Simulation summary

HSEsol predicts that Li4BN2Cl (space group P4/mmm) has a calculated band gap of 3.4 eV.

r²SCAN+D3(BJ) gives Cd3STe2 (space group P-3m1) a calculated band gap of 0.0 eV.

PBEsol gives W3MoO12 (space group Pmm2) a calculated band gap of 0.3 eV.

r2SCAN gives NbNiAl2 (space group I4/mmm) a calculated band gap of 0.0 eV.

rev-vdW-DF2 predicts that a two-dimensional crystal of GST124 has a calculated band gap of 0.8 eV.

r2SCAN predicts that Al6N5P (space group P3m1) (using the Ga6N5P cell parameters) has a calculated band gap of 0.0 eV.

GW (G0W0 from PBE) predicts that Cs2IBr (space group P4/mmm) has a calculated band gap of 5.8 eV.

PBE+D3(BJ) gives InGaSe2 (space group R3m) (using the InGaS2 cell parameters) a calculated band gap of 0.8 eV.

PW91+U gives Mn3NCl3 (space group Pm-3m) a calculated band gap of 0.5 eV.

PBE0 predicts that K2CuSb (space group Cmcm) (+2% biaxial strain parallel to (001), zero out-of-plane strain) has a calculated band gap of 2.4 eV.

revPBE predicts that fluorite-type cobalt disilicide (space group Fm-3m) (under biaxial strain of -0.5% in the (001) plane) has a calculated band gap of 0.0 eV.

revPBE predicts that Ti2CuAl (space group Pmmm) has a calculated band gap of 0.0 eV.

LAK gives L10 NiFe (space group P4/mmm) a calculated band gap of 0.0 eV.

PBE+D4 gives CdZnS2 (space group R3m) (using the CdZnSe2 cell parameters) a calculated band gap of 1.0 eV.

PBEsol predicts that KScZr2O6 (space group Pmm2) has a calculated band gap of 3.6 eV.

LDA predicts that NiAs-type BaO (space group P63/mmc) (+1% biaxial strain in the (0001) plane, other dimensions held) has a calculated band gap of 2.4 eV. In the lab, unstrained BaO (Fm-3m) shows a band gap of 4.2 eV (single crystal).

PBE0 gives Sr2ScTaO6 (space group C2/c) a calculated band gap of 5.8 eV.

HSE06@PBE predicts that YB3O6 (space group Ibam) (+2.4% biaxial strain in the (100) plane) has a calculated band gap of 6.9 eV.

SCAN predicts that Pb5Bi (space group R32) has a calculated band gap of 0.0 eV.

PBE gives NbSi5C3Ge3 (space group P3m1) (under biaxial strain of +2.4% in the (0001) plane) a calculated band gap of 0.0 eV.

PBE+D3(BJ) gives 4H-silicon carbide (at p = 10 GPa) a calculated band gap of 2.2 eV. Measurements on SiC (4H, P63mc) at ambient pressure find a band gap of 3.23 eV (approximate).

PBE0@PBE predicts that NaMgAs (space group P4/nmm) (under biaxial strain of +2.4% in the (001) plane) has a calculated band gap of 2.2 eV.

PW91 gives tungsten trisulfide (space group P4/ncc) a calculated band gap of 1.0 eV.

HSE06@PBE gives GeSiO4 (space group Cmmm) a calculated band gap of 5.0 eV.

HSE06@PBE gives yttrium(III) selenide (space group Pnma) (under biaxial strain of +1% in the (001) plane) a calculated band gap of 1.2 eV.

r²SCAN+D3(BJ) predicts that InSbNP (space group P3m1) (under biaxial strain of +1% in the (0001) plane) has a calculated band gap of 0.4 eV.

GW (G0W0 from PBE) predicts that SiAsCl (space group Ima2) has a calculated band gap of 2.0 eV.

HSE06 predicts that Cs2SrV4O12 (space group P4/mmm) has a calculated band gap of 4.2 eV.

LDA gives HfNb3Si4 (space group Pm) a calculated band gap of 0.0 eV.

PBEsol gives Cs2FI (space group P4/mbm) a calculated band gap of 3.2 eV.

HSE06@PBE gives TlAg2AsO4 (space group I-42m) a calculated band gap of 3.1 eV.

GW (G0W0 from LDA) gives 2H-tungsten ditelluride a calculated band gap of 1.1 eV. In experiments on WTe2 (1T', 6-layer polytype), the band gap is 0.06 eV (quantum spin Hall monolayer on bilayer graphene/6H-SiC, ARPES).